Relaxed structures from a DFT study of S on P's site at the P core of the 30° Shockley partial in GaP (F-43m)

They can include metastable forms and reference structures, such as a clean host or a free molecule. Learned potentials proposed many of the starting structures, and made any amorphous part.

The defect in the dipole's cell (Ga288P287S, net moment 1 μB), relaxed in r2SCAN:
576
Lattice="20.6184 -18.908 0.9328 19.5518 18.908 -0.8187 0 0 15.4207" pbc="T T T"
P 12.015 9.043 -0.344
Ga 27.621 9.838 -0.275
P 16.533 5.895 -0.176
Ga 25.441 6.673 -0.197
P 18.741 9.034 -0.156
P 25.412 9.032 -0.2
Ga 14.26 9.822 -0.224
Ga 20.969 9.814 -0.151
P 14.285 12.189 -0.198
P 21.069 2.741 -0.068
Ga 16.592 3.536 -0.112
Ga 23.286 3.529 -0.092
P 23.223 5.888 -0.145
Ga 18.765 6.673 -0.144
P 20.971 12.177 -0.117
Ga 16.528 12.968 -0.125
Ga 23.194 12.954 -0.144
P 23.206 15.327 -0.072
Ga 14.577 0.386 0.05
Ga 21.178 0.383 0.043
P 16.591 15.33 -0.041
Ga 18.831 16.13 -0.016
P 12.403 -0.421 0.105
Ga 25.827 -2.747 0.229
Ga 12.464 -2.783 0.265
P 28.168 -6.672 0.388
P 30.426 -3.449 0.388
Ga 10.314 -6.019 0.455
Ga 30.408 -5.836 0.48
P 10.313 -3.703 0.458
P 8.071 -6.726 0.574
Ga 5.874 -2.858 0.675
Ga 32.693 -2.702 0.827
S 5.969 -0.432 0.84
Ga 3.776 0.411 0.922
P 39.642 -0.41 1.063
Ga 37.437 0.397 1.12
P 32.869 -0.356 1.229
P 4.078 2.752 1.158
Ga 6.339 3.528 1.237
P 6.391 5.893 1.327
Ga 33.164 3.603 1.441
P 33.2 5.952 1.476
Ga 8.646 6.66 1.498
P 10.978 2.697 1.631
P 30.953 2.886 1.608
Ga 28.758 6.732 1.61
P 28.743 9.079 1.63
Ga 10.895 9.86 1.558
Ga 13.209 3.526 1.731
P 13.161 5.89 1.658
P 26.559 5.902 1.722
Ga 15.4 6.676 1.737
P 15.386 9.039 1.717
Ga 24.3 9.81 1.736
P 9.133 -0.581 1.805
P 17.721 2.746 1.838
P 24.405 2.746 1.838
Ga 19.946 3.528 1.848
Ga 26.615 3.539 1.775
P 19.884 5.887 1.791
Ga 22.108 6.669 1.783
P 22.079 9.029 1.773
Ga 17.622 9.819 1.769
P 17.637 12.181 1.804
P 24.293 12.17 1.769
Ga 19.867 12.966 1.823
P 28.887 -0.392 1.881
Ga 24.534 0.387 1.935
P 19.917 15.329 1.904
Ga 22.142 16.124 1.895
P 15.638 -0.399 2.02
P 22.322 -0.405 1.97
Ga 11.239 0.363 1.997
Ga 17.851 0.39 1.982
P 18.012 -16.143 2.122
Ga 20.233 -15.344 2.092
P 20.232 -3.545 2.103
Ga 15.766 -2.757 2.126
Ga 22.456 -2.762 2.107
P 20.297 -12.984 2.166
Ga 15.862 -12.181 2.221
Ga 22.527 -12.198 2.177
P 15.867 -9.825 2.243
P 22.551 -9.837 2.203
Ga 24.787 -9.054 2.247
Ga 18.087 -9.043 2.202
P 18.066 -6.685 2.184
P 24.779 -6.692 2.219
Ga 20.289 -5.903 2.17
P 13.559 -3.553 2.206
P 26.973 -3.537 2.197
Ga 29.205 -2.71 2.238
Ga 30.94 0.628 2.241
Ga 13.608 -5.912 2.256
Ga 27.015 -5.898 2.289
Ga 9.181 -2.844 2.349
P 29.28 -9.867 2.391
Ga 11.418 -9.07 2.367
P 11.402 -6.721 2.393
P 31.533 -6.667 2.442
Ga 6.953 -5.955 2.514
P 6.97 -3.594 2.579
Ga 33.785 -5.911 2.652
P 33.838 -3.549 2.735
Ga 36.103 -2.778 2.827
P 2.757 -0.414 2.862
Ga 0.545 0.402 2.909
Ga 7.392 0.416 2.932
P 36.339 -0.419 3.029
Ga 34.145 0.362 3.126
P 7.5 2.757 3.185
P 34.249 2.752 3.326
Ga 32.096 6.722 3.423
Ga 9.794 3.466 3.487
Ga 29.886 3.696 3.547
P 9.779 5.85 3.464
P 29.858 6.02 3.538
P 12.017 9.048 3.513
Ga 12.019 6.67 3.561
Ga 14.26 9.829 3.633
Ga 27.631 9.836 3.576
P 14.35 2.739 3.7
P 27.727 2.757 3.696
Ga 16.586 3.527 3.746
P 16.527 5.888 3.68
P 23.229 5.889 3.708
Ga 18.761 6.669 3.712
Ga 25.446 6.68 3.655
P 18.74 9.031 3.698
P 25.416 9.039 3.653
Ga 20.968 9.814 3.705
P 14.279 12.197 3.66
P 20.976 12.177 3.739
Ga 16.521 12.971 3.734
Ga 23.2 12.962 3.715
Ga 27.801 0.373 3.825
P 21.074 2.743 3.784
Ga 23.289 3.529 3.76
P 16.575 15.333 3.823
P 23.245 15.328 3.792
Ga 18.813 16.131 3.845
P 19 -0.402 3.902
P 25.606 -0.406 3.901
Ga 14.477 0.385 3.927
Ga 21.207 0.385 3.887
P 21.336 -16.14 4.012
Ga 23.574 -15.347 4.027
P 16.897 -3.548 4.048
Ga 19.111 -2.76 4.021
P 12.242 -0.416 4.02
Ga 16.903 -15.348 4.066
P 16.962 -12.984 4.132
P 23.644 -12.986 4.104
Ga 19.183 -12.195 4.101
P 19.199 -9.834 4.126
Ga 21.427 -9.05 4.126
P 21.411 -6.69 4.106
Ga 16.952 -5.905 4.112
Ga 23.643 -5.909 4.132
P 23.588 -3.551 4.058
Ga 12.437 -2.769 4.13
Ga 25.817 -2.756 4.091
Ga 25.886 -12.202 4.174
P 25.917 -9.835 4.188
Ga 14.757 -9.049 4.181
P 14.736 -6.694 4.167
P 28.172 -6.668 4.242
P 30.44 -3.445 4.238
P 12.545 -9.843 4.263
Ga 28.161 -9.046 4.292
Ga 10.269 -5.911 4.319
Ga 30.413 -5.833 4.333
P 10.226 -3.534 4.335
P 8.062 -6.716 4.426
Ga 5.918 -2.795 4.553
Ga 32.73 -2.733 4.669
P 6.107 -0.424 4.705
Ga 31.008 0.625 4.722
Ga 3.895 0.417 4.786
P 39.59 -0.407 4.928
Ga 37.384 0.398 4.998
P 4.082 2.773 5.016
P 33.058 -0.412 5.073
Ga 6.339 3.557 5.098
P 6.391 5.915 5.179
Ga 33.185 3.608 5.275
P 33.209 5.954 5.33
P 30.988 2.87 5.425
Ga 8.646 6.67 5.354
Ga 10.896 9.865 5.413
P 10.944 2.674 5.505
P 13.151 5.876 5.518
Ga 28.754 6.737 5.489
P 28.741 9.081 5.493
Ga 13.196 3.506 5.595
Ga 26.606 3.542 5.611
P 19.886 5.887 5.645
P 26.555 5.904 5.577
Ga 15.394 6.667 5.593
Ga 22.11 6.667 5.635
P 15.382 9.032 5.57
P 22.078 9.026 5.628
Ga 17.62 9.814 5.623
Ga 24.299 9.804 5.593
P 24.289 12.161 5.629
P 29.064 -0.341 5.727
P 17.73 2.746 5.689
P 24.399 2.746 5.694
Ga 19.952 3.528 5.701
P 17.637 12.176 5.656
Ga 19.866 12.965 5.674
Ga 22.14 16.134 5.733
P 15.678 -0.407 5.823
P 22.302 -0.408 5.839
Ga 17.88 0.39 5.808
Ga 24.504 0.386 5.814
P 19.917 15.328 5.751
P 17.998 -16.141 5.98
Ga 20.223 -15.342 5.95
P 20.292 -12.982 6.021
Ga 22.524 -12.193 6.032
P 18.066 -6.686 6.042
Ga 20.289 -5.904 6.027
P 13.578 -3.57 6.034
P 20.23 -3.547 5.963
P 26.995 -3.519 6.049
Ga 15.781 -2.765 5.967
Ga 22.453 -2.764 5.966
Ga 11.174 0.357 6.016
Ga 15.868 -12.179 6.074
P 15.87 -9.824 6.1
P 22.551 -9.831 6.057
Ga 18.089 -9.044 6.059
Ga 24.788 -9.047 6.104
P 24.785 -6.683 6.075
Ga 13.619 -5.927 6.098
Ga 27.024 -5.885 6.142
Ga 29.233 -2.677 6.086
P 29.281 -9.859 6.247
Ga 11.422 -9.085 6.194
P 11.412 -6.741 6.192
P 31.531 -6.663 6.3
Ga 6.951 -5.973 6.38
Ga 9.161 -2.891 6.37
Ga 33.781 -5.907 6.517
P 6.95 -3.626 6.461
P 33.825 -3.544 6.614
Ga 36.085 -2.765 6.694
P 2.739 -0.402 6.673
Ga 0.543 0.407 6.738
Ga 7.073 0.411 6.725
P 36.27 -0.401 6.922
Ga 34.058 0.421 7.046
P 7.46 2.74 7.031
P 9.152 -0.598 7.057
P 34.235 2.786 7.192
Ga 9.762 3.466 7.35
P 9.767 5.85 7.318
Ga 32.091 6.72 7.277
Ga 29.892 3.591 7.382
P 29.873 5.95 7.384
Ga 12.012 6.668 7.416
P 12.015 9.046 7.366
Ga 27.622 9.828 7.435
P 27.709 2.772 7.542
P 16.535 5.895 7.535
Ga 25.441 6.67 7.513
P 25.412 9.028 7.51
Ga 14.26 9.824 7.487
P 14.284 12.189 7.513
Ga 27.878 0.419 7.619
P 14.375 2.741 7.552
P 21.071 2.741 7.641
Ga 16.6 3.538 7.597
Ga 23.287 3.528 7.617
P 23.223 5.887 7.565
Ga 18.766 6.673 7.566
P 18.739 9.032 7.554
Ga 20.967 9.812 7.56
P 20.968 12.173 7.595
Ga 16.525 12.969 7.585
Ga 23.188 12.956 7.568
P 23.21 15.317 7.641
P 25.664 -0.394 7.729
P 16.586 15.33 7.669
Ga 18.824 16.132 7.696
P 12.471 -0.445 7.824
P 18.974 -0.402 7.766
Ga 14.628 0.394 7.752
Ga 21.185 0.382 7.751
P 21.334 -16.136 7.863
Ga 16.901 -15.343 7.928
Ga 23.57 -15.335 7.878
P 16.889 -3.547 7.906
P 23.596 -3.544 7.911
Ga 19.104 -2.759 7.878
Ga 25.827 -2.747 7.939
P 16.961 -12.981 7.99
P 23.642 -12.977 7.959
Ga 19.183 -12.193 7.958
Ga 25.886 -12.2 8.032
P 19.202 -9.832 7.983
P 25.916 -9.833 8.046
Ga 14.75 -9.052 8.037
Ga 21.429 -9.048 7.982
P 14.728 -6.695 8.026
P 21.416 -6.688 7.961
Ga 16.945 -5.906 7.969
Ga 23.647 -5.904 7.986
Ga 12.496 -2.812 7.977
P 12.531 -9.835 8.119
Ga 28.159 -9.044 8.148
P 28.168 -6.667 8.099
P 30.426 -3.447 8.098
Ga 10.319 -6.063 8.157
Ga 30.408 -5.833 8.191
P 10.347 -3.748 8.159
P 8.071 -6.739 8.282
Ga 5.862 -2.792 8.403
Ga 32.694 -2.7 8.537
P 5.899 -0.415 8.566
Ga 3.753 0.428 8.651
P 39.625 -0.408 8.776
Ga 37.427 0.398 8.831
P 32.872 -0.354 8.94
P 4.057 2.775 8.873
Ga 6.329 3.543 8.948
P 6.386 5.906 9.038
Ga 33.165 3.603 9.153
P 33.201 5.951 9.189
Ga 8.641 6.667 9.211
P 9.219 -0.606 9.33
P 10.988 2.698 9.332
P 30.953 2.887 9.319
Ga 28.759 6.728 9.321
P 28.744 9.074 9.342
Ga 10.895 9.862 9.269
Ga 13.218 3.53 9.441
P 13.164 5.893 9.367
P 26.559 5.9 9.433
Ga 15.403 6.677 9.448
P 15.386 9.04 9.427
Ga 24.301 9.809 9.446
P 17.727 2.746 9.547
P 24.405 2.745 9.549
Ga 26.615 3.538 9.486
P 19.886 5.888 9.501
Ga 22.109 6.669 9.493
P 22.08 9.028 9.483
Ga 17.622 9.819 9.479
P 17.635 12.181 9.514
P 24.296 12.167 9.475
Ga 19.864 12.966 9.532
P 28.888 -0.391 9.592
Ga 24.534 0.386 9.647
Ga 19.95 3.529 9.558
P 19.912 15.328 9.613
Ga 22.135 16.128 9.592
P 15.667 -0.402 9.724
P 22.322 -0.405 9.683
Ga 11.316 0.372 9.677
Ga 17.872 0.391 9.691
P 18.006 -16.142 9.833
Ga 20.226 -15.34 9.804
P 20.233 -3.545 9.816
Ga 15.783 -2.761 9.834
Ga 22.457 -2.762 9.819
P 20.294 -12.981 9.877
Ga 15.863 -12.182 9.933
Ga 22.524 -12.192 9.89
P 22.549 -9.832 9.915
Ga 18.088 -9.044 9.913
P 18.067 -6.686 9.896
P 24.778 -6.689 9.932
Ga 20.29 -5.904 9.882
P 13.581 -3.568 9.917
P 26.973 -3.535 9.909
Ga 29.205 -2.709 9.949
P 15.868 -9.826 9.955
Ga 24.785 -9.05 9.962
Ga 13.618 -5.926 9.965
Ga 27.014 -5.896 10
Ga 9.198 -2.897 10.013
Ga 30.941 0.628 9.952
P 29.279 -9.861 10.102
Ga 11.423 -9.086 10.075
P 11.414 -6.742 10.097
P 31.533 -6.666 10.153
Ga 6.96 -5.962 10.223
P 6.978 -3.61 10.273
Ga 33.785 -5.91 10.363
P 33.837 -3.548 10.447
Ga 7.221 0.387 10.364
Ga 36.101 -2.777 10.539
P 2.71 -0.409 10.57
Ga 0.519 0.406 10.628
P 36.338 -0.419 10.745
Ga 34.144 0.362 10.84
P 7.506 2.707 10.859
P 34.248 2.753 11.039
Ga 32.097 6.723 11.137
Ga 9.79 3.453 11.189
P 9.776 5.841 11.166
P 12.016 9.046 11.222
Ga 29.886 3.697 11.259
P 29.858 6.02 11.25
Ga 12.016 6.667 11.27
Ga 14.259 9.829 11.343
Ga 27.632 9.834 11.288
P 14.357 2.743 11.408
P 27.727 2.757 11.407
P 16.531 5.891 11.39
P 23.229 5.89 11.419
Ga 18.763 6.671 11.422
Ga 25.447 6.68 11.366
P 18.741 9.032 11.408
P 25.417 9.038 11.364
Ga 20.969 9.815 11.414
P 14.278 12.196 11.371
P 20.978 12.178 11.447
Ga 16.52 12.971 11.444
Ga 23.202 12.962 11.418
Ga 27.801 0.374 11.536
P 21.074 2.743 11.495
Ga 16.592 3.531 11.455
Ga 23.289 3.529 11.471
P 16.574 15.332 11.535
P 23.25 15.328 11.485
P 18.999 -0.402 11.62
P 25.605 -0.405 11.613
Ga 14.503 0.39 11.619
Ga 21.207 0.386 11.601
Ga 18.811 16.13 11.554
P 21.328 -16.136 11.724
Ga 23.565 -15.336 11.735
Ga 19.112 -2.759 11.734
P 12.282 -0.421 11.688
Ga 16.901 -15.348 11.779
P 16.961 -12.983 11.845
P 23.64 -12.978 11.819
Ga 19.182 -12.194 11.814
P 19.199 -9.833 11.839
Ga 21.426 -9.049 11.84
P 21.411 -6.689 11.819
Ga 16.952 -5.905 11.825
Ga 23.642 -5.908 11.845
P 16.899 -3.547 11.764
P 23.587 -3.55 11.77
Ga 12.449 -2.777 11.829
Ga 25.816 -2.755 11.803
Ga 25.885 -12.202 11.888
P 25.917 -9.835 11.902
Ga 14.758 -9.049 11.894
P 14.737 -6.695 11.884
P 30.44 -3.445 11.949
P 12.545 -9.842 11.98
Ga 28.161 -9.046 12.005
P 28.172 -6.667 11.953
Ga 10.277 -5.924 12.01
Ga 30.413 -5.833 12.044
P 10.243 -3.551 12.004
P 8.066 -6.72 12.136
Ga 5.923 -2.792 12.238
P 6.131 -0.423 12.345
Ga 32.729 -2.733 12.38
Ga 3.912 0.406 12.449
Ga 31.008 0.625 12.434
P 39.586 -0.408 12.653
Ga 37.382 0.398 12.719
P 4.085 2.761 12.712
P 33.058 -0.413 12.786
Ga 6.348 3.521 12.782
P 6.398 5.89 12.881
Ga 33.184 3.609 12.988
P 33.208 5.956 13.044
P 30.988 2.871 13.136
Ga 8.648 6.659 13.06
Ga 10.895 9.861 13.123
P 10.958 2.691 13.197
P 13.156 5.883 13.225
Ga 28.754 6.739 13.201
P 28.741 9.084 13.207
Ga 13.201 3.516 13.303
Ga 26.606 3.544 13.323
P 26.555 5.906 13.289
Ga 15.397 6.672 13.303
Ga 22.11 6.668 13.346
P 15.385 9.036 13.28
P 22.079 9.027 13.338
Ga 17.622 9.816 13.333
Ga 24.3 9.806 13.302
P 24.292 12.165 13.335
P 29.064 -0.341 13.438
P 17.727 2.747 13.401
P 24.399 2.746 13.405
Ga 19.95 3.528 13.412
P 19.886 5.887 13.356
P 17.639 12.178 13.366
Ga 19.87 12.966 13.382
Ga 22.148 16.127 13.425
P 15.66 -0.402 13.543
Ga 17.867 0.39 13.524
Ga 24.503 0.387 13.526
P 19.922 15.329 13.458
P 22.3 -0.407 13.553
Ga 11.166 0.365 13.623
P 17.998 -16.141 13.693
Ga 20.222 -15.342 13.661
P 20.292 -12.982 13.734
Ga 22.523 -12.193 13.748
Ga 20.287 -5.903 13.74
P 20.228 -3.545 13.677
Ga 15.772 -2.759 13.678
Ga 22.451 -2.763 13.678
Ga 15.867 -12.178 13.787
P 15.868 -9.823 13.815
P 22.551 -9.832 13.771
Ga 18.088 -9.042 13.772
Ga 24.789 -9.049 13.817
P 18.064 -6.684 13.756
P 24.786 -6.684 13.787
Ga 13.613 -5.917 13.811
P 13.567 -3.559 13.752
P 26.995 -3.519 13.761
Ga 29.233 -2.678 13.797
Ga 11.418 -9.071 13.909
P 11.404 -6.723 13.908
Ga 27.024 -5.886 13.854
P 29.282 -9.867 13.956
P 31.53 -6.666 14.01
Ga 9.183 -2.871 14.021
Ga 6.954 -5.97 14.089
P 6.967 -3.615 14.145
Ga 33.781 -5.909 14.228
P 33.826 -3.545 14.325
Ga 7.17 0.396 14.323
Ga 36.086 -2.766 14.405
P 2.78 -0.41 14.365
Ga 0.567 0.403 14.448
P 9.219 -0.601 14.498
P 36.268 -0.403 14.639
P 7.462 2.715 14.739
Ga 34.057 0.421 14.76
P 34.236 2.785 14.904
P 9.767 5.836 15.025
Ga 32.089 6.727 14.989
Ga 9.771 3.446 15.058
Ga 29.892 3.593 15.093
P 29.873 5.952 15.096
Ga 12.011 6.663 15.126
Ga 27.878 0.42 15.329
P 14.367 2.74 15.263
P 27.709 2.773 15.252
P 25.665 -0.394 15.439
P 18.964 -0.4 15.48
P 21.344 -16.14 15.571
Ga 16.902 -15.344 15.64
Ga 23.583 -15.349 15.58
P 16.88 -3.542 15.62
P 23.596 -3.544 15.622
Ga 19.097 -2.757 15.59
P 16.961 -12.981 15.702
P 23.648 -12.989 15.67
Ga 19.183 -12.194 15.67
Ga 25.893 -12.216 15.735
P 19.202 -9.833 15.694
Ga 14.747 -9.045 15.749
Ga 21.429 -9.048 15.694
P 14.721 -6.687 15.739
P 21.416 -6.688 15.673
Ga 16.939 -5.901 15.681
Ga 23.647 -5.904 15.697
P 12.527 -9.825 15.833
P 25.919 -9.845 15.754
Ga 28.161 -9.051 15.857
